Hf3Rh in I-42m by DFT-r2SCAN -> degree of current spin polarization (negative when minority-spin dominated) 0.00 %, smallest principal plasma frequency 1.52 eV, free-carrier plasma frequency along the direction where it is highest 2.21 eV, product of bulk resistivity and electron mean free path 24.4 10⁻¹⁶ Ω m², ρλ figure of merit along the optimum axis 16.1 10⁻¹⁶ Ω m², (ρλ)_max (worst axis) 32.8 10⁻¹⁶ Ω m²
alpha-V2O5 in Pmmn by HSE06, on the structure from r2SCAN+U -> HSE06 electronic dielectric constant 4.51; vs observed: electronic permittivity = 4
wurtzite GaN in P63mc by DFT-PBEsol -> bulk modulus 189 GPa; vs observed: bulk modulus = 193 GPa (hexagonal, isotropic Voigt average from measured single-crystal stiffnesses)
SrHfN2 (001) surface in P4/nmm by r2SCAN+rVV10 -> IP 2.69 eV
Mg2NiGe in P2_1/m by DFT-r2SCAN -> V/N 16.5 Å³ per atom
La5SiTe4 in I4/m by the Boltzmann equation for a metal (on r2SCAN's electron-phonon coupling, with PBEsol's spin-orbit correction) -> r2SCAN electron mean free path at room temperature, including any spin-orbit correction 7.2 nm, electron-phonon resistivity ρ_e-ph at room temperature 29.23 μΩ cm, r2SCAN resistivity of a square wire of width 8 nm at room temperature, including any spin-orbit correction 41.4 μΩ cm, Drude relaxation time at room temperature (r2SCAN, with any spin-orbit correction) 11.8 fs, ratio of worst-direction to best-direction resistivity in r2SCAN, after any SOC correction 1.21, electrical resistivity due to phonon scattering at room temperature in the direction of highest conductivity (r²SCAN plus any spin-orbit coupling correction) 25.91 μΩ cm
Li7Cu2N3 in R-3m by r2SCAN+rVV10 with independent particles and HSE06's gap, at long wavelengths -> long-wavelength birefringence in the independent-particle approximation 0.651, long-wavelength refractive index (IPA) 2.53
Y4AgHg3 in I4/mmm by DFT-PBEsol -> volumetric mass density 9.13 g cm⁻³, energy relative to competing phases 0 meV/atom, density of states at the Fermi energy 0.87 per eV per atom
Ba3Si4P6 in P21/m, (011) surface by r2SCAN+rVV10 -> γ_surf 0.74 J/m2
Bi2SeS2 in R3m, wavelength: 940, thickness: 800, diameter: 10, bias: 2.8, gap: HSE06, bands: hse06 by AMSET (on HSE06's bands) -> electron drift mobility in the photodiode 184.7 cm² V⁻¹ s⁻¹, hole drift mobility in the photodiode 77.2 cm² V⁻¹ s⁻¹
Mg6TiO8 in Fm-3m by DFT-HSE06 -> κ_lat (a axis, 300 K, HSE06 BTE) 11.57 W/m-K, lattice thermal conductivity κ_b at room temperature from HSE06 BTE calculations 11.57 W/m-K, phonon thermal conductivity along c at room temperature from Boltzmann transport calculations with the HSE06 hybrid functional 11.57 W/m-K, thermal-conductivity-weighted median phonon mean free path at room temperature from HSE06 BTE calculations 40.8 nm, κ_L,avg (300 K, isotopically pure, BTE, HSE06) 11.82 W/m-K, four-phonon scattering fraction for heat-carrying phonons at room temperature (BTE, HSE06) 4.4 %
PbGeS3 in P2_1/c by r2SCAN+rVV10 -> V/N 24.9 Å³ per atom